Calculated properties

When a Ga atom (bonded to 4 O; 3.83 Å from the defect) at an O vacancy (charge +2; the missing O was bonded to 3 Ga; nearest metals Ga at 2.2 Å, Ga at 2.2 Å, Ga at 2.8 Å, Ga at 3.3 Å and Zn at 3.4 Å) in amorphous Ga-Zn mixed oxide with a molar Ga-to-Zn ratio of 2:1 is calculated with r²SCAN (remark: not checked against measurements; a learned potential made the glass; includes a lasting rearrangement of the glass; without the cell's charged background, about 0.2 eV higher per unit of positive charge; with the core hole its sign may differ), the Ga 1s binding energy shift in the initial-state approximation, relative to the Ga mean in the pristine film is -0.09 eV and the change in the atom's initial-state Ga 1s binding energy on introducing the defect is 0.18 eV.
We ran LC-ωPBE-D3(BJ)/SMD//B3LYP-D4 with no outer waters on the aqueous half-reaction [RuO2(H2O)4]²⁺ + 2 H⁺ + 2 e⁻ ⇌ [RuO(H2O)5]²⁺ (remark: the same calculation in ωB97M-V/SMD missed its lab check; the method's mean absolute error on like measurements is 0.44 V) and found that its standard reduction potential vs. SHE is 1.69 V.
When an isolated neutral Cd–Bi atom pair (head-on impact, CM-frame energies, lowest electronic state obtained) is calculated with scalar-relativistic LDA (remark: not checked against measurements; lacks spin-orbit coupling, which matters here), the turning-point distance for a collision energy of 1 eV is 2.201 Å, the turning-point distance for a collision energy of 3 eV is 2.041 Å, the turning-point distance for a collision energy of 10 eV is 1.805 Å, the turning-point distance for a collision energy of 30 eV is 1.559 Å and the turning-point distance for a collision energy of 100 eV is 1.282 Å.
We ran ωB97M-V//ωB97X-D3(BJ) on the gas-phase dissociation SeMe(iPr)⁺ → Se(iPr)⁺ + CH3 (remark: not checked against measurements) and found that its dissociation energy D_0 is 3.15 eV.
We ran HSE06 on r2SCAN+rVV10 geometries on monoclinic ZrO2, space group P21/c, doped with scandium (6.25% of cation sites) and containing 1.56% compensating oxygen vacancies (polar-phase (001) in-plane lattice, ε∥ = 0%, this phase in its lowest-energy epitaxial orientation, single quasirandom Zr30Sc2O63 supercell) (remark: not checked against measurements) and found that its energy referenced to the polar Pca21 film is -53.2 meV per formula unit.
We ran r2SCAN+rVV10 on RuCp2 adsorbed on dried amorphous SiO2, with strained, exposed Si and 1.4 free OH per nm² (coverage 0.69 per nm², intact) (remark: one small patch, and a learned potential made the glass; the surface is metastable, as it has a lower form) and found that its Bader charge on the adsorbate (net, positive for electron loss) is 0.04 e and its vacuum energy level shift on adsorption is -0.20 eV.
We ran PBE0-D3(BJ)//ωB97X-D3(BJ) on the gas-phase ion-pair formation e⁻ + IMe → C5H7N2⁺ (SMILES [CH2]n1[c-][n+](C)cc1) + H⁻ + e⁻ (parent molecule: 1,3-dimethylimidazol-2-ylidene) (remark: not checked against measurements) and found that its Eth (thermochemical, 0 K) is 10.21 eV.
We ran detailed balance with unit sticking on optB88-vdW//rev-vdW-DF2 on H2 on Ir(111) (remark: the same calculation in rev-vdW-DF2 missed its lab check on binding energies) and found that its log10 of the thermal desorption rate constant k_des in s⁻¹ at 200 °C is 11.0, its log10 of the thermal desorption rate constant k_des in s⁻¹ at 300 °C is 10.9 and its log10 of the thermal desorption rate constant k_des in s⁻¹ at 400 °C is 10.9.
When the gas-phase dissociation SnCl4(thf) → SnCl3(thf) + Cl (thf: tetrahydrofuran) is calculated with ωB97M-V//ωB97X-D3(BJ) (remark: not checked against measurements), the bond strength (BDE, 0 K) is 3.47 eV.
We ran r²SCAN on an O atom (bonded to 1 In, 1 Ga and 1 Zn; 3.19 Å from the defect) at an O vacancy (charge +2; the missing O was bonded to 2 In, 1 Ga and 1 Zn; nearest metals In at 2.2 Å, Ga at 2.3 Å, In at 2.3 Å, Zn at 2.9 Å and Zn at 3.4 Å) in amorphous In-Ga-Zn-O (In:Ga:Zn = 2:1:3) (remark: such values missed their lab check; a learned potential made the glass; includes a lasting rearrangement of the glass) and found that its ¹⁷O C_Q is 3.69 MHz and its η (EFG) is 0.42.
When W_Ga with an additional H near the a-SiO2/a-InGaZnO4 interface, model 2 (4.0 Å into the a-InGaZnO4 from interface 1) is calculated with r²SCAN (remark: one site in one model; includes a wider rearrangement of the stack; an unsure charge correction; not checked against measurements), the energy change on passivation, atoms exchanged with H2 molecules, Fermi level at midgap of amorphous InGaZnO4 (negative if exothermic) is -0.81 eV.
We ran HSE06 ΔSCF on an O atom (bonded to 2 Si at 1.61 to 1.65 Å with an angle of 138°; 2.4 Å from the defect's centre; 0.3 Å into the amorphous SiO2 from the interface) at an O vacancy with added H (charge 0; spin moment 1 μB; 1.1 Å into the Si from the interface) in a stack of model 2 of the SiO2/Si(001) interface (remark: atoms' shifts narrowly missed their lab check; one small model of the interface; the mean of any spin-split line; the passivant doesn't stay bonded at the defect) and found that its O 1s CLS vs. the same atom with the defect absent is -0.07 eV.
We ran r2SCAN+rVV10 on rescaled r2SCAN geometries on B trapped at a vacancy of Ni in NiSi (Pnma) (B next to 4 Si and 1 Ni) (remark: not checked against measurements) and found that its vacancy trapping energy of interstitial boron neglecting zero-point energy (positive when trapping is favorable) is 1.18 eV and its B–vacancy binding energy (relative to interstitial B, positive for attraction, with r2SCAN ZPE correction) is 1.17 eV.
When the reaction CH2C(O)NC* + O* → CHC(O)NC* + OH* on Ru(10-15) is calculated with r2SCAN+rVV10//rev-vdW-DF2 (remark: not checked against measurements), the energy of reaction with all species adsorbed separately is 0.61 eV.
We ran rev-vdW-DF2 on C2H4/C54-TiSi2(131) (Si/Ti-terminated, axis convention a < b < c) (remark: this method missed its lab check on binding energies) and found that its harmonic free energy of adsorption at 10 Pa and 200 °C is -0.06 eV, its harmonic free energy of adsorption at 10 Pa and 300 °C is 0.20 eV and its harmonic free energy of adsorption at 10 Pa and 400 °C is 0.47 eV.
When a stack of SiO2 on relaxed Si0.75Ge0.25(001) (interface 2) is calculated with TASK (remark: one small model of the interface; the alloy is an ordered stand-in; the same calculation in HSE06 missed its lab check), the ΔEv (Si0.75Ge0.25 VBM − a-SiO2 VBM) is 3.80 eV and the CB offset for electrons in Si0.75Ge0.25 at the barrier of amorphous SiO2, EC(a-SiO2) − EC(Si0.75Ge0.25) is 3.76 eV.
We ran HSE on P on the N site in wurtzite aluminum nitride (charge +1, spin 1/2, about C3v symmetry, nucleus: Al with 4 N at 1.88 to 1.90 Å, 3.63 Å from the atom with the most spin, mean of 6 alike) (remark: the isotropic part lacks core polarization) and found that its a_iso(²⁷Al) is -1.89 MHz and its ²⁷Al anisotropic hyperfine constant b (A∥ = a + 2b) is 0.30 MHz.
We ran rev-vdW-DF2 on a 3-layer stack of GaS in AbbA CaaC AbbA stacking (sites lettered from the bottom, anions in capitals) (remark: not checked against measurements) and found that its energy of the valence band top measured from the vacuum level above is -6.002 eV and its conduction band minimum relative to the top vacuum level is -4.150 eV.
We ran rev-vdW-DF2 on beta-Si3N4 (P63/m) (remark: has imaginary modes; on a k-mesh that can miss the band edges) and found that its calculated electronic band gap is 4.29 eV. When Si3N4 (amorphous) is measured, the band gap is 5.0 eV (stoichiometric).
When the gas-phase ion-pair formation e⁻ + GeHMe2 → GeMe2⁺ + H⁻ + e⁻ is calculated with r2SCAN-D4//ωB97X-D3(BJ) (remark: not checked against measurements), the Eth (thermochemical, 0 K) is 9.47 eV.
When an In atom (bonded to 5 O at 2.08 to 2.25 Å) in reduced-density amorphous InGaZnO4 (ρ = 5.24 g cm⁻³) (sample 7, generated by quenching, no defect introduced) is calculated with r²SCAN (remark: such values missed their lab check, which had only other elements; a learned potential made the glass), the ¹¹⁵In C_Q is 222 MHz and the η (EFG) is 0.35.
When the Ca adatom on the Al-terminated (112) surface of I4/mmm Al4Ca (ideal surface with the energetically preferred termination) is calculated with r²SCAN (remark: not checked against measurements), the effective formation energy E_f,eff at T = 300 °C, referenced to the stoichiometric bulk is 0.98 eV.
When LiTaO3 (R3c) (LiNbO3-type structure, in shear on (0001) along [2-1-10], other stresses relaxed) is calculated with RPBE (remark: the same calculation in r2SCAN missed its lab check), the ideal shear strength τ_max (first peak of true stress vs. strain) is 4.77 GPa.
We ran r²SCAN on a complex of Al on the In site and C on the O site in cubic indium(III) oxide (charge +2, C1 symmetry, local vibrational mode: the 7th highest of 7, in a phonon gap) (remark: the structure may be metastable in r2SCAN) and found that its fractional contribution to the kinetic energy of the mode from one indium atom located 2.85 Å from the defect aluminum is 0.18, its fractional contribution to the kinetic energy of the mode from one oxygen atom located 1.77 Å from the defect aluminum is 0.10, its mode kinetic energy fraction on the defect Al is 0.10, its KE(O)/KE(mode) for O at 1.78 Å from defect Al (higher ratio of 2 such atoms) is 0.06, its fractional contribution to the kinetic energy of the mode from one oxygen atom located 1.28 Å from the defect carbon is 0.04 and its fraction of the mode's kinetic energy on an O atom 1.78 Å from the defect's Al (smaller fraction of 2 such atoms) is 0.04.
When an O atom (bonded to 1 Ga and 3 Zn; 3.85 Å from the defect) at interstitial H (charge +1; as a hydroxyl; nearest metals Zn at 2.3 Å, Zn at 2.4 Å, Ga at 2.5 Å, Zn at 2.5 Å and Zn at 2.6 Å) in amorphous Ga-Zn oxide (Ga:Zn = 1:2) is calculated with LAK on r2SCAN geometries (remark: such values missed their lab check; a learned potential made the glass), the ¹⁷O C_Q is 2.48 MHz.
We ran LC-ωPBE on an N dangling bond (backed by two Si) near the interface of Si4O5N2 on Si(001) (4.6 Å into the amorphous Si4O5N2 from interface 2, total charge 0, reaction: N• + H2 → N-H + H) (remark: one path at one site in one model; not checked against measurements) and found that its energy of the transition state with respect to the neutral dangling bond plus free H2 is 0.42 eV, its final-state energy relative to the isolated neutral dangling bond and gas-phase H2 is -0.54 eV and its reaction energy from isolated reactants to isolated products is -0.55 eV.
When a Ga atom (bonded to 4 O; 3.92 Å from the defect) at an O vacancy (charge 0; the missing O was bonded to 4 Ga; nearest metals Ga at 1.5 Å, Ga at 1.8 Å, Ga at 2.3 Å, Ga at 2.3 Å and Ga at 3.4 Å) in Ga2O3 in the amorphous phase is calculated with r²SCAN (remark: such values missed their lab check; a learned potential made the glass), the gallium-71 quadrupolar coupling C_Q is -17.8 MHz and the η (EFG) is 0.82.
We ran HSE on wurtzite GaN co-doped with Mg (4.17% of cation sites) and Sn (4.17% of cation sites) (no applied stress, one SQS realization with cell contents Ga44Mg2Sn2N48) (remark: this method missed its lab check) and found that its calculated electronic band gap (counting any defect levels) is 2.97 eV.
We ran harmonic transition-state theory on r2SCAN+rVV10//rev-vdW-DF2 on the reaction MoO(acac)2(OH)* → MoO(acac)2* + OH* on Mo(110) (acac: acetylacetonate) (remark: the same calculation in rev-vdW-DF2 missed its lab check on barriers) and found that its log10(k1/s⁻¹), forward step, T = 200 °C is 4.4, its log10(k1/s⁻¹), forward step, T = 300 °C is 6.0, its log10(k1/s⁻¹), forward step, T = 400 °C is 7.1 and its log10 of the reverse rate constant in s⁻¹ at 300 °C, per site at unit coverages is 0.5.
When silicon incorporated on the molybdenum sublattice at the [1-10]-axis (112) symmetric tilt grain boundary of C11b-phase MoSi2 (solute concentration per unit boundary area: 2.44 nm⁻²) is calculated with PBEsol + Landauer transport (remark: the same calculation in r2SCAN missed its lab check on pure metals' clean boundaries; may not be converged; sensitive to the cell, as the crystal has few channels), the change in specific resistance relative to the clean grain boundary is -2.6 fΩ m², the ASR (area-specific resistance) is 11.1 fΩ m², the ⟨R⟩, average electron reflection probability is 61.6 % and the ballistic Landauer conductance per unit area is 0.05543 ×10¹⁵ S/m².
When an O vacancy (charge +1; the missing O was bonded to 2 Ga and 1 Zn; nearest metals Ga at 1.7 Å, Ga at 2.9 Å, Zn at 3.0 Å, Ga at 3.0 Å and Ga at 3.7 Å) in amorphous Ga-Zn mixed oxide with a molar Ga-to-Zn ratio of 1:1 is calculated with HSE06 on r2SCAN geometries (remark: not checked against measurements; a learned potential made the glass; this form is never the stable one in HSE06), the rms EPR linewidth ΔB_rms (whole pattern, In, Ga and H hyperfine structure) is 143.9 mT, the RMS field spread σB of the whole In, Ga and H EPR hyperfine pattern about its center of gravity (largest single-nucleus contribution excluded) is 3.3 mT and the spin delocalization (participation ratio, fraction of the ~160-atom cell) is 0.017.
We ran ωB97M-V/SMD//B3LYP-D4 on the aqueous cleavage of the Si-O bond of Si(OH)3-OSi(OH)3 (a cluster model of SiO2) by water (helped by acetic acid) (3 extra explicit H2O, [etchant] = 1 M, associative pathway) (remark: this method missed its lab check) and found that its E_elec(PC) rel. to isolated reactants is -47.0 kJ mol⁻¹.